{"formula": "tetragonal BiGd4SbO4", "sg": "P4/mmm", "case": "superlattice period 1 + 1", "xc": "DFT-PBEsol", "energy of formation [eV per atom]": -2.74}